{"formula": "IrSi", "sg": "Pnma", "case": "Al migration by the vacancy mechanism, on Si's site, paired with a vacancy of Si, axes b < a < c", "xc": "r2SCAN", "remark": "not checked against measurements", "solute–vacancy binding energy (positive = attractive) [eV]": 0.10}